Computed values

1. Li2CdSiTe4 in I-42m, #121: AM05 cell volume per atom 30 A^3/atom
2. Al4CuNi2 in R-3m, #166: RPA@r2SCAN E_f -0.2 eV/atom
3. Al5Co4Mo in P4/mmm, #123, +2.4% (001) biaxial strain, out-of-plane dimension fixed: r²SCAN mean nearest-neighbour distance 2.508 Å, minimum first-shell distance around Co 2.463 Å, maximum distance from Co to its first-shell neighbors 2.492 Å
4. CdSnS2 in P-3m1, #164: r²SCAN Θ_D (elastic) 262.1 K
5. CaZn7O8 in P3m1: MACE-MPA-0+D3(BJ) (machine-learned potential) bulk modulus B 124 GPa
6. PbHgDy in F-43m, #216: MACE-MPA-0 (machine-learned potential) cell volume per atom 30 A^3/atom
7. GaLiGeO4 in I-4, #82: PBEsol+D3 m_e* 0.41 mₑ
8. BiCu3O6 in Cmmm, #65: SevenNet-l3i5 (machine-learned potential) cell volume per atom 11 A^3/atom
9. Zn2Hg2PbSe5 in R3m, #160: PET-OMat-S (machine-learned potential) (remark: without LO-TO splitting) highest-frequency Γ mode without LO–TO splitting 202 cm⁻¹
10. α-CF4 in C2/c: LC-ωPBE computed bandgap energy 17.7 eV
11. Cu3W in Fm-3m, #225, biaxial ε_∥ = -1.2%, (001) plane: r2SCAN-L (remark: doubtful: the average over energy may be far from the value at the Fermi level itself, and can even change the other way) N(E) within ~0.2 eV of E_F 0.605 states/eV per atom
12. Ga4SbAs3 in P63mc, #186, lattice parameters set to Ga4SbP3 values: HSE computed bandgap energy 1.2 eV; vs experiment: GaAs0.75Sb0.25 (alloy, F-43m): band gap = 1.08 eV (film, 300 K, photoemission)